Calculated properties

clean Si(001)-2×1, band of the Si-H stretch of SiH bonded to Ge and two Si (one mode per cell) at the reacting site after the step Si2H6(g) → Si2H5* + H* (at the two atoms of one dimer (bare Si and bare Ge)), 2.4 nm² cell by rev-vdW-DF2 (remark: the product may have lower forms) -> mean length of the stretching bonds 1.506 Å
amorphous SiO₂ with 4.1 OH/nm², band of the O-H stretch of hydrogen-bonded OH bonded to Si (the lower in wavenumber of 2 such; one mode per cell) at the reacting site after the step O-H* + O-Hf(C5H5)(NMe2)2* → (O)2Hf(C5H5)(NMe2)* + HNMe2 (earlier: HfCp(NMe2)3 binds at O-H and loses NMe2 as HNMe2), 1.5 nm² surface cell by r2SCAN+rVV10 (remark: one small patch, and a learned potential made the glass; the product may have lower forms) -> mean length of the stretching bonds 0.992 Å, Cartesian force constant between the bond's two atoms (along the bond) 35.5 eV/Å², hydrogen-bond length from H to N 1.81 Å
hydroxylated m-HfO₂(1̄11) with 2.3 terminal and 2.3 bridging OH groups per nm², band of the O-H stretch of hydrogen-bonded OH bonded to two Hf (2 modes per cell) at the reacting site before the step OH* + EtSH → SEt* + H2O, 1.3 nm² surface cell by GGA-PBEsol -> mean length of the stretching bonds 1.030 Å
amorphous Al₂O₃ with 7.2 OH/nm², band of the Al-O stretch of OH bonded to Al (mixed with the bend of OH bonded to Al; motion of the slab's own bonds; the 2nd highest in wavenumber of 3 such; one mode per cell), 1.1 nm² surface cell by GGA-PBEsol (remark: one small patch, and a learned potential made the glass) -> mean length of the stretching bonds 1.747 Å
β-Si₃N₄(0001) surface terminated with 6.0 NH₂ and 6.0 NH per nm², band of the symmetric N-H stretch of hydrogen-bonded NH2 bonded to two Si (one mode per cell) at the reacting site after the step N-MoCl4* + NH3 → N-MoCl3(NH2)* + HCl (earlier: MoCl5 binds at N-H and loses Cl as HCl; one surface proton had also moved), 1.5 nm² surface cell by GGA-PBEsol (remark: the product may have lower forms) -> mean length of the stretching bonds 1.071 Å